First-principles data

## In3AlGa2Se6, 2D sheet, under an in-plane biaxial strain of +2.4%
rVV10 results
remark: doubtful
ionization potential (IP): 6.04 eV

## GeTe, 2D sheet
PBEsol results
ionization potential (IP): 4.06 eV

## PbSn3O4, 2D sheet, uniaxial strain εxx = +1.2%, x ∥ shortest lattice vector
PBEsol results
remark: doubtful
ionization potential (IP): 4.66 eV

## CdSc2Se4, 2D sheet
HSE06 results
ionization potential (IP): 5.82 eV

## HfSSe, 2D sheet, under an in-plane biaxial strain of +1.5%
rSCAN results
remark: doubtful
ionization potential (IP): 6.30 eV

## SnMgO2, 2D sheet, uniaxial strain εxx = +1.5%, x ∥ shortest lattice vector
PBE results
remark: doubtful
ionization potential (IP): 3.69 eV

## ScSbSe2Te, 2D sheet
PBE results
remark: doubtful
ionization potential (IP): 5.95 eV

## ZrTiSn2S8, 2D sheet, under an in-plane biaxial strain of +3%
r2SCAN results
ionization potential (IP): 6.98 eV

## ZnGeCl6, 2D sheet
HSE06@PBE results
ionization potential (IP): 8.71 eV

## Bi2S3, sheet, +3.6% biaxial strain in its plane
PBEsol results
ionization potential (IP): 6.50 eV

## Pt4Tl2Bi3I3, sheet
RPBE results
remark: doubtful
ionization potential (IP): 4.54 eV

## BiSbTe3, 2D sheet
HSE06@PBE results
remark: doubtful
ionization potential (IP): 5.28 eV